Computed values

cubic Ca2PdRh [Fm-3m, no. 225], in the unit cell of Ca2PdAu | r2SCAN meta-GGA (remark: doubtful) | mean Fermi speed: 6.878 10⁵ m/s
NiAs-type ScTe [P63/mmc], +3% uniaxial strain along [11-20] | r2SCAN meta-GGA (remark: doubtful) | mean Fermi speed: 2.788 10⁵ m/s
tetragonal CaYPt2 [P4/mmm, no. 123], [001] axis strained uniaxially by +1.5% | DFT (PBEsol) (remark: doubtful) | mean Fermi speed: 6.739 10⁵ m/s
orthorhombic YRhC2 [Amm2, no. 38], +2% strain along the [010] axis, no transverse cell relaxation | DFT (PBEsol) (remark: doubtful) | mean Fermi speed: 3.528 10⁵ m/s
orthorhombic CsAs [Cmcm, no. 63] | DFT (PBEsol) (remark: doubtful: the k-mesh, or the interpolation on it, may be too coarse) | mean Fermi speed: 3.854 10⁵ m/s
orthorhombic Zr2MgAl [Cmmm, no. 65] | N12-SX (remark: doubtful) | mean Fermi speed: 4.304 10⁵ m/s
hcp Cd, -2.25% strain along the [11-20] axis, no transverse cell relaxation | rSCAN (remark: doubtful) | mean Fermi speed: 12.53 10⁵ m/s
Cu2AgZn [P4/mmm] | r2SCAN meta-GGA (remark: doubtful) | mean Fermi speed: 10.76 10⁵ m/s
AgAl [I41/amd] | DFT (PBEsol) (remark: doubtful) | mean Fermi speed: 9.127 10⁵ m/s
CaCu2Sn [R-3m], on the lattice of CaPd2Sn | DFT (PBEsol) (remark: doubtful) | mean Fermi speed: 7.574 10⁵ m/s
tetragonal Ir2ZnAl [P4/mmm, no. 123] | r2SCAN-L (remark: doubtful) | mean Fermi speed: 9.967 10⁵ m/s
tetragonal SrPb2Bi [P4/mmm, no. 123], biaxial ε_∥ = +0.8%, (110) plane | r2SCAN meta-GGA | mean Fermi speed: 6.395 10⁵ m/s | strain energy per atom: 0.962 meV atom⁻¹ | average in-plane normal stress (+ tensile, − compressive): 0.603 GPa
cubic Cu3Cd [Pm-3m, no. 221] | optB88-vdW (remark: doubtful) | mean Fermi speed: 11.31 10⁵ m/s
tetragonal Hf2MnRh [P4/mmm, no. 123] | r2SCAN meta-GGA (remark: doubtful) | mean Fermi speed: 3.157 10⁵ m/s
orthorhombic Ba2SrCa [Cmmm, no. 65] | DFT (PBEsol) (remark: doubtful) | mean Fermi speed: 2.691 10⁵ m/s
rhombohedral AgInTe2 [R-3m, no. 166], in the unit cell of AgBiTe2 | DFT-LDA | mean Fermi speed: 6.134 10⁵ m/s
L10 NiFe [P4/mmm], -1.5% uniaxial strain along [100] | optPBE-vdW (remark: doubtful) | mean Fermi speed: 4.418 10⁵ m/s
hexagonal SrPtZn [P-6m2, no. 187] | DFT (PBEsol) (remark: doubtful) | mean Fermi speed: 6.331 10⁵ m/s
cubic MgZr3 [Pm-3m, no. 221] | HSE06 hybrid DFT (remark: doubtful) | mean Fermi speed: 1.781 10⁵ m/s
PtB [P4/nmm] | HSE06 hybrid DFT (remark: doubtful: the k-mesh, or the interpolation on it, may be too coarse) | mean Fermi speed: 5.025 10⁵ m/s
cubic SrZn2In [F-43m, no. 216], in the unit cell of SrMg2In | DFT-LDA (remark: doubtful) | mean Fermi speed: 8.431 10⁵ m/s
rhombohedral Y2TeSe [R3m, no. 160] | r2SCAN+SOC (remark: doubtful) | mean Fermi speed: 2.926 10⁵ m/s
rhombohedral LaBr2 [R3m, no. 160], biaxial ε_∥ = -1.2%, (0001) plane | DFT-LDA | mean Fermi speed: 1.129 10⁵ m/s
hexagonal SrPdCd [P-6m2, no. 187] | BLYP (remark: doubtful) | mean Fermi speed: 6.262 10⁵ m/s
TiPtNiZn [I-4m2], -2.25% uniaxial strain along [100], other dimensions held | LAK | mean Fermi speed: 2.011 10⁵ m/s
hexagonal BaSbSi [P-6m2, no. 187], in the unit cell of BaGeSi | DFT (PBEsol) (remark: doubtful) | mean Fermi speed: 7.033 10⁵ m/s
PtAg3 [Pm-3m], at 4 GPa | WC | mean Fermi speed: 8.222 10⁵ m/s
tetragonal YZrInGa [P4mm, no. 99], in the unit cell of ScZrInGa | HISS (remark: doubtful) | mean Fermi speed: 4.568 10⁵ m/s
tetragonal ScZrRuCu [P4mm, no. 99] | vdW-DF3-opt2 (remark: doubtful) | mean Fermi speed: 3.655 10⁵ m/s
tetragonal ZrAuGe2 [P4/mmm, no. 123] | DFT-LDA | mean Fermi speed: 6.240 10⁵ m/s
cubic Sc2GaAl [Fm-3m, no. 225] | MS-B86bl (remark: doubtful) | mean Fermi speed: 3.671 10⁵ m/s
cubic HfTiRu2 [Fm-3m, no. 225], biaxial ε_∥ = +1.2%, (001) plane | mBEEF (remark: doubtful) | mean Fermi speed: 5.306 10⁵ m/s